| formula | space group | case | theory | remark | substitutional energy [eV] |
|---|---|---|---|---|---|
| CoPd2Al3 | P4/mmm | Ru substituting for Co, 1 in 4 | PBEsol | - | -0.40 |
| hexagonal BaTiBi<sub>3</sub> | P6<sub>3</sub>/mmc | Sr dopant on a Ba site, 1 out of 6 | BEEF-vdW | doubtful: it includes the strain energy of another functional's geometry | 0.53 |
| orthorhombic MgCd<sub>2</sub>HgTe<sub>4</sub> | Amm2 | Zn dopant on a Cd site, 1 out of 8 | PET-OMat-S (machine-learned potential) | - | 0.03 |
| monoclinic MoB | C2/c | Au dopant on a Mo site, 1 out of 14 | PBEsol | - | 3.52 |
| orthorhombic Sc<sub>2</sub>Pt<sub>2</sub>Ga | Immm | Si dopant on a Ga site, 1 out of 6 | PET-MAD-S 1.6 (machine-learned potential) | - | 0.01 |
| tetragonal AuGaSe<sub>2</sub> | P4<sub>2</sub>/m | I dopant on a Se site, 1 out of 16 | MS0 | doubtful: it includes the strain energy of another functional's geometry | 1.63 |
| hexagonal CaMgAl | P-62m | In dopant on an Al site (next to 6 Ca and 3 Mg), 1 out of 9 | HSE06 | - | -0.60 |
| CdSnO3 | Pnma | Bi substituting for Sn, 1 in 8 | r2SCAN+D3(BJ)-ATM | - | 3.18 |
| MnAl12 | Im-3 | Cd substituting for Al, 1 in 24 | PET-OMAD-S (machine-learned potential) | - | 0.49 |
| monoclinic Ga<sub>3</sub>Al<sub>5</sub>As<sub>7</sub>Sb | Cm | Si dopant on a Ga site (site 2 of 3), 1 out of 6 | MACE-MPA-0 (machine-learned potential) | - | 0.81 |
| HfAsP | P4/nmm | V substituting for Hf, 1 in 8 | optB88-vdW | doubtful: it includes the strain energy of another functional's geometry | 2.00 |
| cubic BaPdP | P2<sub>1</sub>3 | B dopant on a P site, 1 out of 16 | HSE06 | - | 2.50 |
| tetragonal Ti<sub>4</sub>AuZn | P4/mmm | W dopant on a Ti site (next to 8 Ti and 4 Zn), 1 out of 16 | rVV10 | doubtful: it includes the strain energy of another functional's geometry | 1.08 |
| B2 PdCu | Pm-3m | Mo substituting for Cu, 1 in 16 | PBEsol | - | -0.02 |
| Sn6GeSi5 | Pm | Sb substituting for Sn (site 3 of 6), 1 in 12 | SCAN+rVV10 | doubtful: it includes the strain energy of another functional's geometry | 0.48 |
| K2PbZrSe4 | P2/m | Ag substituting for K (site 1 of 2), 1 in 8 | PET-MAD-S 1.6+D3(BJ) (machine-learned potential) | - | 3.10 |